Calculated properties

W-doped InGaZnO$_{4}$ (R3m, 6.25% of In sites, 7.7×10²⁰ cm⁻³), crystal with Ga and Zn in separate layers, periodic array of neutral dopants, at the undoped r2SCAN lattice, site symmetry 3m, no spin-orbit coupling by r²SCAN (remark: the same calculation in HSE06 missed its lab check; dopant states pin the Fermi level, so the carrier count is an estimate) -> ΔE$_{BM}$ (pristine host, rigid-band model, equal electron density) 0.727 eV, electron optical mass (pristine host, rigid-band model, same carrier concentration) 0.342 m_e, unscreened plasmon energy of the undoped host at matched electron density in the rigid-band approximation (RBA) 1.29 eV
amorphous HfO$_{2}$ surface bearing 6.7 OH groups per nm², dichlorobis(cyclopentadienyl)hafnium adsorbed, supercell area of 1.19 nm² by transition-state theory on HSE06-D3(BJ)//r2SCAN+rVV10 (remark: not checked against measurements; one patch of a glass that a learned potential made) -> Arrhenius activation energy for molecular desorption (250 °C) 1.59 eV, log10 of the molecular desorption rate constant in s⁻¹ at 150 °C -1.3, log10 of the molecular desorption rate constant in s⁻¹ at 250 °C 2.3, log10 of the molecular desorption rate constant in s⁻¹ at 350 °C 4.8, log10 of the molecular desorption rate constant in s⁻¹ at 450 °C 6.5
YAl3N4 (space group Cm), Mn on Y's site, an ordered alloy by DD-RSH-CAM (remark: a further charge may be stable; this method missed its lab check) -> lowest charge state that is stable -1 e
reaction of adsorbed Mo(CO)6 with adsorbed O to give adsorbed Mo(CO)5 and adsorbed CO2 on Mo(110) pre-covered with 9.1 O atoms per nm², slab cell with a surface area of 1.75 nm² by optB88-vdW//rev-vdW-DF2 (remark: the same calculation in rev-vdW-DF2 missed its lab check on clean surfaces' barriers; the barrier may be too high, as the path starts above the reactants' lowest state; the saddle has no imaginary mode on a rigid slab) -> E$_{a}$ relative to separately adsorbed reactants 2.33 eV
O vacancy near the interface of monoclinic-phase HfO$_{2}$(001) on an amorphous SiO$_{2}$ layer, located in the monoclinic-phase HfO$_{2}$, 0.5 Å off interface #2 by r²SCAN (remark: one site in one model; the same calculation in HSE06 missed its lab check) -> ε(0/-1) − E$_{VBM}$ (monoclinic HfO$_{2}$) 4.37 eV
α-tin monoxide (space group P4/nmm), Ga$_{\mathrm{Sn}}$ center by DD-RSH-CAM (remark: an unsure finite-size correction; may be too deep; a charge may not be stable; the host's gap may be too wide; this method missed its lab check) -> acceptor level (0/-1) above E$_{v}$ 0.21 eV, acceptor level (0/-1) below E$_{c}$ 0.29 eV
S + Re system (two neutral atoms in free space), lowest state found, impact parameter b = 0, vs. E$_{cm}$ by scalar-relativistic LDA (remark: not checked against measurements; lacks spin-orbit coupling, which matters here) -> minimum approach distance at an energy of 1 eV 1.596 angstrom, minimum approach distance at an energy of 3 eV 1.551 angstrom, minimum approach distance at an energy of 10 eV 1.443 angstrom, minimum approach distance at an energy of 30 eV 1.278 angstrom, minimum approach distance at an energy of 100 eV 1.039 angstrom
perovskite SrTiO$_{3}$ with 1 Y substituting for Ti and 1 H interstitial per 4 formula units, lowest-energy config. found, stress σ = 0, s.g. P1 by r2SCAN+rVV10 (remark: not checked against measurements) -> normalised weight w_O at the valence band edge 0.94, CBM Ti fraction 0.93, CBM O fraction 0.05
ZrN (space group Fm-3m), Co migration by the vacancy mechanism, on N's site, paired with a vacancy of N by PBEsol on r2SCAN geometries (remark: the same calculation in r2SCAN missed its lab check) -> diffusion activation energy at constant vacancy concentration 2.89 eV
clean NiSi(010) surface (indexed in Pnma with b as the shortest axis), surface Ni atom (bonded to 4 Si, and to N of the adsorbate; 0.1 Å above the adsorbate-free surface's top heavy atom) beside intact adsorbed N2O, surface concentration Γ = 0.89 nm⁻² by PBEsol ΔSCF on r2SCAN+rVV10 geometries (remark: its lab check passed, but had no case like this; the thin slab distorts; the surface is metastable, as it has a lower form; its calibration, in a metal, may not carry over; at best metastable, as a reacted form is lower; a bond of the surface opens) -> binding energy of the Ni 2p3/2 photoemission line (zero at the Fermi level, calibrated using one measured line) 852.93 eV
the reaction C2H2* → 2 CH* on Si-terminated C54-TiSi2(111) by optB88-vdW//rev-vdW-DF2 (remark: not checked against measurements) -> reaction energy for separately adsorbed reactants and products 0.25 eV
reactant complex of the gas-phase reaction Hf(CH3O)3Cp + cyclo[OSiH2OSiH2OSiH2] → Hf(OSiH2OSiH2OSiH2(cyclo[CHCHCHCHCH]))(CH3O)3, singlet; second reactant: a molecular model of a siloxane ring of three Si; surface modeled: silica by ωB97X-D3(BJ) -> interatomic distance R(Hf-C) for the bond cleaved during the reaction 2.50 angstrom, Mayer bond order for the hafnium–carbon bond that undergoes cleavage in the reaction 1.75, interatomic distance R(Si-O) for the bond cleaved during the reaction 1.71 angstrom, Mayer bond order for the silicon–oxygen bond that undergoes cleavage in the reaction 0.86, Hf–O distance (bond formed in the reaction) 2.23 angstrom, MBO of the Hf–O bond that forms in the reaction 0.35
gaseous Ge(SH)4, name: tetrakis(sulfanyl)germane by CCSD(T)//ωB97X-D3(BJ) (remark: not checked against measurements) -> IP_vert 9.57 eV, adiabatic IE 9.11 eV, adiabatic electron affinity E$_{ea}$ 0.99 eV, anion VDE 2.44 eV
cymene adsorbed on Ru(10-11), cymene: p-cymene by detailed balance with unit sticking on r2SCAN+rVV10//rev-vdW-DF2 (remark: the same calculation in rev-vdW-DF2 missed its lab check on binding energies) -> desorption rate constant at 200 °C, log10(k/s⁻¹) -17.7, desorption rate constant at 300 °C, log10(k/s⁻¹) -11.3, desorption rate constant at 400 °C, log10(k/s⁻¹) -6.7
electron ionization of gaseous TeH(SH) with neutral loss of TeH to leave SH⁺ and 2 free electrons by B2GP-PLYP-D3(BJ)//ωB97X-D3(BJ) (remark: not checked against measurements) -> 0 K thermochemical threshold energy 12.35 eV
gaseous SnMeI2, name: diiodo(methyl)tin by ωB97M-V//ωB97X-D3(BJ) (remark: not checked against measurements) -> IP_vert 8.03 eV, adiabatic IE 7.29 eV, adiabatic electron affinity E$_{ea}$ 3.24 eV